First-principles data

Formula; Symmetry; Case; Method; Remark; Result; measured
BaYCu2Pb2; P-3m1; -; PET-MAD-S 1.6 (machine-learned potential); -; ΔEf -0.5 eV per atom; -
NaCaIrH6; P4/nmm; +1.6% (001) biaxial strain; MS-B86bl; -; "total energy per atom referenced to zero strain 1.289 meV/atom; average in-plane stress (tensile positive) 1.368 GPa"; -
MgSb2O6; P-31m; -; PBEsol; -; static relative permittivity 10; -
Zr4MoN4; I4/m; -; SOGGA; -; D(E) averaged from about 0.2 eV below to about 0.2 eV above EF 0.234 states/eV per atom; -
MoNi3; P63/mmc; -; TPSS; -; D(E) averaged from about 0.2 eV below to about 0.2 eV above EF 1.053 states/eV per atom; -
tetragonal BiOBr; P4/nmm; -4.5% biaxial strain in the (001) plane, other dimensions held; PBEsol+D3(BJ); -; theoretical min. direct gap 2.905 eV; unstrained BiOBr (P4/nmm): smallest direct gap 3.0 eV (293 K, optical absorption)
CrCu3; Pm-3m; -; PBEsol; not the ground state; "elastic constant C12 125.3 GPa; elastic constant C44 79.06 GPa; largest local magnetic moment (spin contribution) 3.340 Bohr magnetons; Poisson's ratio (Voigt–Reuss–Hill average) 0.337; vL (polycrystal) 5.123 km s⁻¹; polycrystalline transverse sound velocity 2.543 km s⁻¹"; -
Ba2CdSeO6; Fm-3m; constrained to the Ba2MgSeO6 lattice; r2SCAN; -; median photon energy of the optical transitions 9.687 eV; -
Hf3Cr2In3; Immm; ferromagnetic (001) sheets with alternating magnetization; r2SCAN; -; "D(E) averaged from about 0.4 eV below to about 0.4 eV above EF 0.695 states/eV per atom; largest local magnetic moment (spin contribution) 2.596 Bohr magnetons"; -
Co3RhNi2; P3m1; -; MACE-MPA-0 (machine-learned potential); -; "elastic constant C44 94.24 GPa; Poisson's ratio (Voigt–Reuss–Hill average) 0.279; vL (polycrystal) 6.086 km s⁻¹; polycrystalline transverse sound velocity 3.370 km s⁻¹; ΘD (elastic) 492.3 K"; -
VMo2; P21/m; -; LDA; -; D(E) averaged from about 0.2 eV below to about 0.2 eV above EF 0.631 states/eV per atom; -
HfPd6Ag; Cmmm; P4/mmm order; PBEsol; doubtful: it relaxed to a cell whose proportions differ from the given one's by over 8%; D(E) averaged from about 0.4 eV below to about 0.4 eV above EF 0.818 states/eV per atom; -
C4H14I2CoN2O6; P21/c; -; WC; doubtful; directionally averaged hole effective mass (harmonic mean) 4.751 m0; -
K2NaLaF6; I4/m; -0.75% (001) biaxial strain; r2SCAN; -; electron effective mass 0.57 m0; -
NpGa3; Pm-3m; -; PBEsol; -; ΔEf -0.2 eV per atom; -
ZnSn2O5; C2/c; -; MACE-MPA-0 (machine-learned potential); -; atomic volume 14 A^3/atom; -
CrCd3Te4; P-43m; -; PBEsol; -; ΔEf -0.1 eV per atom; -
Mn3Fe2Co2; Fmmm; under 6 GPa; WC; doubtful: the result may owe much to the strain of another method's geometry; net magnetization 1.7 Bohr magnetons per atom; -
LiLuNiPb; F-43m; +1.5% (001) biaxial strain; MACE-MPA-0+D3(BJ) (machine-learned potential); -; atomic volume 17 A^3/atom; -
PAt3; R-3; +1.5% (0001) biaxial strain; rev-vdW-DF2; doubtful: the cell may not be fully relaxed; "nearest-neighbor distance averaged over all atoms 2.763 Å; shortest bond length from P to its first coordination sphere 2.763 Å; first-shell P bond distance (max.) 3.099 Å"; -
ordered Mg0.5Zn0.5SiP2O8; C2/m; -; r2SCAN; -; ΔEf -2.6 eV per atom; -
ordered Ta0.5Nb0.5NiSi; Pmn21; -; vdW-DF-cx; -; D(E) averaged from about 0.4 eV below to about 0.4 eV above EF 0.592 states/eV per atom; -
NaO2Cl; Cmcm; -; SevenNet-0 (machine-learned potential); doubtful: it relaxed to a cell whose proportions differ from the given one's by over 8%; "Voigt–Reuss–Hill shear modulus 7.73 GPa; Hill-averaged Young's modulus 20.99 GPa; Poisson's ratio (Voigt–Reuss–Hill average) 0.357; vL (polycrystal) 4.031 km s⁻¹; polycrystalline transverse sound velocity 1.900 km s⁻¹; ΘD (elastic) 245.1 K"; -
Pd5Mn2Sb; I4/mmm; -; PET-OMat-S (machine-learned potential); not the ground state; atomic volume 16 A^3/atom; -
MnZnGa4O8; F-43m; -; r2SCAN; -; atomic volume 11 A^3/atom; -
Cd2TeSO8; P-4m2; -; HSE06+BSE; -; "exciton binding energy (lowest direct state) 2.199 eV; E_opt (first bright exciton) 2.814 eV"; -
ordered BaAl0.5Ga0.5SnH; P3m1; +2.25% strain along [0001], no Poisson relaxation; r2SCAN; -; theoretical VBM–CBM gap 0.7 eV; -
HfSe3; Cmcm; -1% biaxial strain in the (010) plane; HSE03; -; theoretical VBM–CBM gap 0.6 eV; unstrained HfSe3 (ZrSe3 type, P21/m): optical gap 1.02 eV (diffuse reflectance spectroscopy)
W2ReS4Se2; Cm; -; rev-vdW-DF2; -; atomic volume 19 A^3/atom; -
YLuP; P4/nmm; -; r2SCAN; -; atomic volume 22 A^3/atom; -
ZrRuSi; Pnma; -; r²SCAN+SOC; doubtful: it includes the strain energy of another functional's geometry; ΔEf -1.0 eV per atom; -
K2BaIrO4; I-4m2; +2% (001) biaxial strain, out-of-plane dimension fixed; HSE06; -; "nearest-neighbor distance averaged over all atoms 2.255 Å; shortest bond length from Ba to its first coordination sphere 2.915 Å; first-shell Ba bond distance (max.) 2.915 Å"; -